r2SCAN+rVV10 gives triclinic CaI2·8H2O (space group P-1, No. 2) an E_f of -1.2 eV per atom. Experiment gives CaI2(H2O)8 (phase not stated) a formation enthalpy of -700.2 kcal/mol (298 K).
DFT-r2SCAN gives Pt2Au (space group I4/mmm) an E_f of 0.1 eV per atom.
DFT-r2SCAN predicts that monoclinic PtPd2Ba4O10 (space group P2_1/c, No. 14) has an E_f of -1.8 eV per atom.
r2SCAN+rVV10 gives monoclinic Sn6As2Te3S (space group C2/m, No. 12) an E_f of -0.2 eV per atom.